Simulation summary

PET-OMat-S (machine-learned potential) run on PtPdIn (C2/m), (010) surface, 8.2 Å film finished: specific surface energy = 1.2 J/m2
PET-OMAD-S (machine-learned potential) run on Zn3Se2Te(010) surface (Cc, No. 9), 6.1 Å film finished: specific surface energy = 0.4 J/m2
SevenNet-l3i5 (machine-learned potential) run on HfIrCoIn(110) surface (F-43m, No. 216), 4.5 Å film finished: specific surface energy = 1.3 J/m2
PBEsol run on Ta5Rh (P4/mmm), (110) surface, 9.2 Å film finished: specific surface energy = 2.7 J/m2
HSE06 run on Nb4CrSi3(101) surface (I4/mcm, No. 140), 4.4 Å film (remark: doubtful: it includes the strain energy of another functional's geometry) finished: specific surface energy = 2.4 J/m2
r2SCAN run on Pt3Ni(110) surface (Pmmm, No. 47), 4.4 Å film finished: specific surface energy = 1.7 J/m2
PET-OMAD-S (machine-learned potential) run on BeHgZnS3(100) surface (Imm2, No. 44), 5.6 Å film finished: specific surface energy = 0.5 J/m2
SevenNet-l3i5+D3(BJ) (machine-learned potential) run on KZrF5(001) surface (Immm, No. 71), 13.7 Å film finished: specific surface energy = 0.3 J/m2
SevenNet-l3i5 (machine-learned potential) run on Ni2AgSi(110) surface (P4/mmm, No. 123), 3.9 Å film finished: specific surface energy = 1.2 J/m2
r2SCAN+SOC run on antifluorite rubidium oxide(110) surface (Fm-3m, No. 225), 19.0 Å film finished: specific surface energy = 0.3 J/m2
SevenNet-0 (machine-learned potential) run on full-Heusler HfNi2Sn(110) surface (Fm-3m, No. 225), 11.0 Å film finished: specific surface energy = 0.9 J/m2
PET-MAD-S 1.6 (machine-learned potential) run on Hf3PtCu2Zn3(10-10) surface (P-62m, No. 189), 11.8 Å film finished: specific surface energy = 2.3 J/m2
PET-OMAD-S (machine-learned potential) run on Mg4La2IrRh(010) surface (Amm2, No. 38), 6.2 Å film finished: specific surface energy = 1.0 J/m2
PBEsol run on ordered In0.25Ga0.75P0.75As0.25(11-20) surface (R3m, No. 160), 9.9 Å film finished: specific surface energy = 0.7 J/m2
PBEsol run on Al (aluminum) (P4_132, No. 213), (001) face, 8.7 Å film finished: specific surface energy = 1.0 J/m2; vs lab value: Al (Fm-3m): mean surface energy = 1.08 J/m² (at the melting point)
PET-OMAD-S (machine-learned potential) run on InGaSe3 (Cc), (010) surface, 17.9 Å film finished: specific surface energy = 0.3 J/m2